crystal  space group  functional  remark  formation energy [eV/atom]
SnSi6C  P3m1  DFT-LDA  -  0.41
Co2Ni2GeSi  P4mm  RPA@PBEsol  doubtful: it includes the strain energy of another functional's geometry  -0.18
Al4AsBi3  R3m  HSE  -  -0.13
Sr2La2Ag2Se3S3  Cm  PET-OMAD-S (machine-learned potential)  -  -1.52
ZrVW  Imma  BEEF-vdW  doubtful: it includes the strain energy of another functional's geometry  -0.07
Ca3CuAl3Ge2  P-62m  AM05  -  -0.46
In4NPAs2  R3m  optB88-vdW  doubtful: it includes the strain energy of another functional's geometry  -0.01
Hg3Ga3Sb2AsTe3  Cm  r²SCAN+SOC  doubtful: it includes the strain energy of another functional's geometry  -0.23
CsRb2LiF4  Imm2  SG4  doubtful: it includes the strain energy of another functional's geometry  -2.56
W8Al3C  P422  r²SCAN  -  0.29
ScAg2Si2  I4/mmm  r²SCAN  -  -0.26
Rb2LiInBr2Cl4  P-1  r²SCAN  -  -1.85